Formula & Case & Method & Remark & Result \\
\hline
scandium and tantalum co-doped tetragonal-phase ZrO$_2$ (P42/nmc), at 6.25% and 6.25% of cation sites, respectively & no applied stress, one SQS realization with cell contents Zr$_{28}$Sc$_2$Ta$_2$O$_{64}$ & r²SCAN+rVV10 & - & density ρ 6.254 g/cm3; effective polar optical phonon frequency 200 cm^-1 \\
O at the Σ3 (111)[1-10] symmetric tilt grain boundary of bcc Mo & areal solute density 1/0.69 nm⁻² & RPBE & only its sign in r2SCAN was checked against measurements & change in ideal work of separation per segregant atom, Rice-Wang thermodynamic model, segregant at its most favourable site on either fracture surface (negative if embrittling) -1.09 eV \\
α-cristobalite-type SiO$_2$(101) with a surface chlorine concentration of 4.9 × 10¹⁸ atoms m⁻² & surface O atom (bonded to 2 Si; 1.9 Å below the surface's top heavy atom; one of 4 alike) & PBEsol ΔSCF on r²SCAN+rVV10 geometries & its lab check passed, but had no case like this & oxygen 1s ionisation energy referred to the vacuum level and calibrated against one measured line 538.46 eV; binding energy offset of the oxygen 1s photoemission peak from the substrate's own peak 0.06 eV \\
gaseous MoF5(SMe)⁻ & doublet, anion of: pentafluoro(methanethiolato)molybdenum & ωB97X-D3(BJ) & - & highest Hirshfeld-partitioned spin population at a single F center 0.05; Hirshfeld spin population on the methanethiolato ligand 0.01 \\
Ti5 cluster on Al(111) & before reaction with the surface & DFT-PBEsol & the same calculation in r2SCAN+rVV10 missed its lab check; a larger cell may hold a lower, longer shape; rests on an intact structure that is metastable against reacting with the surface & energy of the heaped or upright form less the flat-lying form 0.58 eV \\
gaseous Nb(C8H5F3NO)(OiPr)4 (C8H5F3NO has SMILES [O-]C(=Cc1ccccn1)C(F)(F)F) & from the crystal with space group P21/c, 4 formula units per primitive cell & rev-vdW-DF2 & - & dipole moment 4.49 D; mean Nb–O bond distance 1.950 Å; mean Nb–N bond distance 2.377 Å \\
gaseous Ni(PF3) & name: (trifluorophosphine)nickel & PBE0-D3(BJ)//ωB97X-D3(BJ) & not checked against measurements & vertical EA 0.71 eV; adiabatic electron affinity 0.83 eV; anion vertical detachment energy 0.95 eV \\
reaction H2* → 2 H* on Ru(0001) precovered with 2.5 chd per nm² & 1.59 nm² cell, chd: 1,3-cyclohexadiene & RPBE//rev-vdW-DF2 & not checked against measurements; an adsorbed state may be short-lived & energy change of the surface reaction, each species adsorbed on its own -0.65 eV \\
gas-phase reaction TiEt(OMe)3 → TiH(OMe)3 + C2H4 & - & ωB97M(2)//PBE0-D3(BJ) & not checked against measurements & reaction enthalpy change, ΔH$_{rxn}$ (298 K) 123.6 kJ/mol \\
rearranged form of amorphous InGaZnO4 with OH, after replacing 5.2 OH per nm² by Cl & reaction OH(surface) + 1/2 Cl2(g) → Cl(surface) + 1/2 O2(g) + 1/2 H2(g), 1.16 nm² cell & r²SCAN+rVV10 & not checked against measurements; a rebuilt layer, which a real surface needn't reach; one patch of a glass that a learned potential made & average reaction energy from zero to this coverage 1.00 eV \\
rutile-type TiO$_2$–ZrO$_2$ superlattice with (100) interfaces & space group P2, fully relaxed cell, 3/1 cation-plane repeat & r²SCAN+rVV10 & not checked against measurements & effective coordination number (ECN) of zirconium 6; maximum Zr displacement from the ideal position 0.01 Å; maximum O displacement from the ideal position 0.11 Å \\
cobalt disilicide (CoSi$_2$) & (223) surface, CaF2 type, unreconstructed, vicinal of (111), intact Si-Co-Si terrace layer, lowest-energy edge (PBEsol, midpoint μ), min. CN = 5 at Si, ΔN_Si = +1 per period vs. bulk + terraces & DFT-PBEsol & not checked against measurements & vacuum work function 4.97 eV \\